First-principles data

C2HfTa (P-4m2, #115) (+2% biaxial strain in the (100) plane, other dimensions held) was studied in PBEsol, where its computed E_gap equals 0.00 eV.
Within B3LYP, Ca2TiSnO6 (P4/mmm) is found to have a computed E_gap of 3.72 eV.
Within PBE, SnMgSe2 (R-3m) is found to have a computed E_gap of 0.54 eV.
Within LDA (VWN), a 2D form of MoS2 (-1.6% biaxial strain in its plane) is found to have a computed E_gap of 1.84 eV.